Computed values

| crystal | space group | system | functional | remark | result |
|---|---|---|---|---|---|
| copper dialuminide | I4/mcm | free-standing (100) nanofilm (thickness 1.1 nm), atomic layers: 11, termination: Al on both faces, as-cut spacing to next Al layer: 1.09 Å, adsorbate: ordered F on top face, coverage: 3.5 atoms/nm² | RPBE on rescaled r2SCAN geometries | partly reconstructed from the ideal cut | DOS at EF per conductor atom 0.363 states/(eV atom) |
| rhodium aluminide | Pm-3m | randomly distributed substitutional Ti on Al sites, concentration 24% on the aluminum sublattice, 11.8 per 100 sites overall | LDA on PBEsol geometries | - | Fermi-level DOS per atom 0.58 states/(eV atom) |
| molybdenum phosphide | P-6m2 | free-standing [2-1-10] nanowire (d = 1.91 nm), 64 atoms per unit cell, composition Mo32P32 | PBEsol on rescaled r2SCAN geometries | - | Fermi-level DOS per atom 0.682 states/(eV atom) |
| titanium disilicide | Fddd | free-standing [001] nanowire (d = 0.43 nm), axes chosen so that a < b < c, 9-atom Ti3Si6 repeat unit | RPBE on rescaled r2SCAN geometries | partly reconstructed from the ideal cut | N(EF) (with broadening, EF within the gap) 0.389 states/(eV atom) |
| AlCu3 | Pmmn | free-standing (100) nanofilm (thickness 1.26 nm), 6-layer slab, cell setting with a shorter than b | RPBE on rescaled r2SCAN geometries | - | Fermi-level DOS per atom 0.380 states/(eV atom) |
| ruthenium aluminide | Pm-3m | Al lattice sites left vacant at random, defect concentration 24% on the Al sublattice, 11.8 per 100 sites overall, FM starting configuration | r2SCAN on PBEsol geometries | this functional tends to overestimate metals' moments; relaxed without spin | Fermi-level DOS per atom 0.78 states/(eV atom) |
| AlIr | Pm-3m | randomly distributed substitutional Si on Al sites, concentration 12% on the aluminum sublattice, 6.1 per 100 sites overall | r2SCAN on PBEsol geometries | a cell changed shape, which a film might not allow | Fermi-level DOS per atom 0.28 states/(eV atom) |
| tantalum phosphide | I41md | free-standing (001) nanofilm (thickness 0.57 nm), 4 atomic layers thick, inequivalent surfaces, Ta-terminated top covered by an ordered fluorine overlayer at 9 atoms nm⁻² | DFT (r2SCAN) | - | DOS at EF per conductor atom 0.516 states/(eV atom) |
| NiAl | Pm-3m | randomly placed F atoms on Ni sites, 6.1 per 100 lattice sites, or 12% of the Ni sites | DFT-PBEsol | many defects may have changed form on relaxing | Fermi-level DOS per atom 0.36 states/(eV atom) |
| palladium monosilicide | Pnma | free-standing [100] nanowire (d = 0.97 nm), 28 atoms per unit cell, composition Pd14Si14 | RPBE on rescaled r2SCAN geometries | partly reconstructed from the ideal cut | Fermi-level DOS per atom 0.249 states/(eV atom) |